First-principles data

- MAX-phase Zr$_2$InN, -0.75% biaxial strain in the (0001) plane: DFT (r2SCAN) (remark: without LO-TO splitting) highest phonon wavenumber at q = 0 (without LO–TO splitting) 515 cm^-1
- tetragonal Cu$_4$TiS$_4$ (space group I$\bar{4}$2m): DFT (r2SCAN) (remark: without LO-TO splitting) highest phonon wavenumber at q = 0 (without LO–TO splitting) 440 cm^-1
- monoclinic CaSnP$_2$O$_8$ (space group C2/m): MACE-MPA-0 (machine-learned potential) (remark: without LO-TO splitting) highest phonon wavenumber at q = 0 (without LO–TO splitting) 1152 cm^-1
- Y2Sc2AlN5 (space group R3m), +1% uniaxial strain along [1-100]: hybrid DFT (HSE06) (remark: without LO-TO splitting) highest phonon wavenumber at q = 0 (without LO–TO splitting) 683 cm^-1
- RhAs2 (space group P21/c): DFT (r2SCAN) (remark: without LO-TO splitting) highest phonon wavenumber at q = 0 (without LO–TO splitting) 296 cm^-1
- monoclinic Zr$_3$Nb$_3$C$_4$ (space group C2): DFT (PBEsol) (remark: without LO-TO splitting) highest phonon wavenumber at q = 0 (without LO–TO splitting) 665 cm^-1
- cubic CaMnCr$_4$Se$_8$ (space group F$\bar{4}$3m): DFT (r2SCAN) (remark: without LO-TO splitting) highest phonon wavenumber at q = 0 (without LO–TO splitting) 285 cm^-1
- cubic CH$_4$ (space group I$\bar{4}$3m), at 0.5 GPa: r2SCAN+D3(BJ) (remark: without LO-TO splitting) highest phonon wavenumber at q = 0 (without LO–TO splitting) 3160 cm^-1
- Ag2Ga2STe3 (space group C2), at 4.5 GPa: hybrid DFT (HSE06) (remark: without LO-TO splitting) highest phonon wavenumber at q = 0 (without LO–TO splitting) 358 cm^-1
- monoclinic CsRbPb$_2$STe$_2$ (space group Cm): DFT (PBEsol) (remark: without LO-TO splitting) highest phonon wavenumber at q = 0 (without LO–TO splitting) 235 cm^-1
- cubic MnAlTe (space group F$\bar{4}$3m), on the lattice of MnRhTe: hybrid DFT (HSE06) (remark: doubtful; without LO-TO splitting) highest phonon wavenumber at q = 0 (without LO–TO splitting) 207 cm^-1
- orthorhombic Cs$_2$TiSe$_3$ (space group Cmcm), on the lattice of Cs2ZrSe3: DFT (PBEsol) (remark: without LO-TO splitting) highest phonon wavenumber at q = 0 (without LO–TO splitting) 350 cm^-1
- L12 Ag$_3$In, +3.6% shear strain between [110] and [001]: PET-MAD-S 1.6 (machine-learned potential) (remark: without LO-TO splitting) highest phonon wavenumber at q = 0 (without LO–TO splitting) 149 cm^-1
- trigonal TiMnTe$_4$ (space group P$\bar{3}$m1), +1.5% shear strain between [11-20] and [0001]: r2SCAN+rVV10 (remark: without LO-TO splitting) highest phonon wavenumber at q = 0 (without LO–TO splitting) 271 cm^-1
- tetragonal GaAsO$_4$ (space group I4$_1$/amd): DFT (PBEsol) (remark: without LO-TO splitting) highest phonon wavenumber at q = 0 (without LO–TO splitting) 884 cm^-1
- monoclinic Sr$_6$AsN (space group C2/m), -3% uniaxial strain along [100]: DFT (LDA) (remark: without LO-TO splitting) highest phonon wavenumber at q = 0 (without LO–TO splitting) 335 cm^-1
- trigonal CaRe$_2$O$_8$ (space group P$\bar{3}$m1), on the lattice of CaMn2O8: DFT (LDA) (remark: without LO-TO splitting) highest phonon wavenumber at q = 0 (without LO–TO splitting) 1052 cm^-1
- L12 Pt$_3$In (space group Pm$\bar{3}$m): MACE-MPA-0 (machine-learned potential) (remark: without LO-TO splitting) highest phonon wavenumber at q = 0 (without LO–TO splitting) 162 cm^-1
- CaSn2 (space group P-3m1), +4.5% uniaxial strain along [11-20], other dimensions held: DFT (r2SCAN) (remark: without LO-TO splitting) highest phonon wavenumber at q = 0 (without LO–TO splitting) 161 cm^-1
- Li2SnGeBr6 (space group R3): DFT (r2SCAN) (remark: doubtful: this method may have relaxed the cell to another structure than the given one; without LO-TO splitting) highest phonon wavenumber at q = 0 (without LO–TO splitting) 264 cm^-1
- ZnNi2Sb (space group Fm-3m): DFT (LDA) (remark: without LO-TO splitting) highest phonon wavenumber at q = 0 (without LO–TO splitting) 189 cm^-1
- AgAlS2 (space group Pna21), at 4 GPa: DFT (r2SCAN) (remark: without LO-TO splitting) highest phonon wavenumber at q = 0 (without LO–TO splitting) 488 cm^-1
- Zn2OSe (space group I-42d): DFT (PBEsol) (remark: without LO-TO splitting) highest phonon wavenumber at q = 0 (without LO–TO splitting) 449 cm^-1
- monoclinic KICl (space group Cm): HISS (remark: without LO-TO splitting) highest phonon wavenumber at q = 0 (without LO–TO splitting) 314 cm^-1
- delta-Al3Ni2 (space group P-3m1): EAM (force field) (remark: without LO-TO splitting) highest phonon wavenumber at q = 0 (without LO–TO splitting) 371 cm^-1
- Cu3Sn (space group P63/mmc), +3% biaxial strain in the (11-20) plane: HISS (remark: without LO-TO splitting) highest phonon wavenumber at q = 0 (without LO–TO splitting) 198 cm^-1
- FrAgF5 (space group C2/m), +1% biaxial strain in the (010) plane: PET-MAD-S 1.6 (machine-learned potential) (remark: without LO-TO splitting) highest phonon wavenumber at q = 0 (without LO–TO splitting) 609 cm^-1
- orthorhombic SrS$_3$ (space group Aea2), on the lattice of BaS3: SOGGA (remark: without LO-TO splitting) highest phonon wavenumber at q = 0 (without LO–TO splitting) 471 cm^-1
- monoclinic Zn$_2$Cd$_2$STe$_3$ (space group C2): hybrid DFT (HSE06) (remark: without LO-TO splitting) highest phonon wavenumber at q = 0 (without LO–TO splitting) 278 cm^-1
- Zr2RuRh (space group Fm-3m): PET-OMat-S (machine-learned potential) (remark: without LO-TO splitting) highest phonon wavenumber at q = 0 (without LO–TO splitting) 194 cm^-1
- rhombohedral ordered Sn$_{0.6}$Ge$_{0.2}$Si$_{0.2}$ (space group R3m): MACE-MPA-0 (machine-learned potential) (remark: without LO-TO splitting) highest phonon wavenumber at q = 0 (without LO–TO splitting) 299 cm^-1
- orthorhombic SrCaSn$_2$O$_6$ (space group Imm2): r2SCAN+D3(BJ) (remark: without LO-TO splitting) highest phonon wavenumber at q = 0 (without LO–TO splitting) 768 cm^-1